Computed values

B2 HfCo (Pm-3m), (110) surface, 4.5 Å film by PW91 (remark: doubtful) -> net spin moment 0.00 Bohr magnetons per atom
PdNi (P-6m2) by DFT (PBE) -> net spin moment 0.57 Bohr magnetons per atom
D019 Fe3Ge (P63/mmc), (0001) surface, 4.2 Å film by DFT (LDA) -> net spin moment 1.52 Bohr magnetons per atom
ordered VTa0.5Nb0.5O4 (C222) by DFT (PBE) -> net spin moment 0.32 Bohr magnetons per atom
α-titanium(III) chloride, 2D slab, 2-layer slab by DFT (r2SCAN) -> net spin moment 0.25 Bohr magnetons per atom
FeCoPd(1 1 0) surface (I4mm), 5.8 Å slab by DFT (PBEsol) -> net spin moment 1.69 Bohr magnetons per atom
Ti2NbVO8 (P1) by optB88-vdW -> net spin moment 0.16 Bohr magnetons per atom
Fe4Co, (100) film, about 11 Å thick ({211} on the underlying cubic axes) by DFT (PBEsol) -> net spin moment 2.44 Bohr magnetons per atom
Fe4Ni (C2/m), (100) surface, 5.7 Å film by DFT (PBEsol) -> net spin moment 2.33 Bohr magnetons per atom
CoFe (Cmmm), (100) surface, 8.3 Å film by DFT (r2SCAN) -> net spin moment 2.37 Bohr magnetons per atom
L12 Ni3Fe(1 1 1) surface (Pm-3m), 4.0 Å slab by PW91 -> net spin moment 1.17 Bohr magnetons per atom
MnBi2Te4 (R-3m), 2D slab, 2-layer slab by LAK -> net spin moment 0.71 Bohr magnetons per atom